Simulation summary

At the HSE06 level, CuAlSeTe (space group I2_12_12_1, No. 24) shows a bulk modulus B_0 of 58 GPa. According to rVV10, MoNbSe4 (space group Pmma, No. 51) has a bulk modulus B_0 of 47 GPa.